{"compound": "Y2ClF", "space_group": "R3m", "method": "PET-MAD-S 1.6 (machine-learned potential)", "lowest optical phonon at the zone centre (negative if imaginary) [cm⁻¹]": 72.21}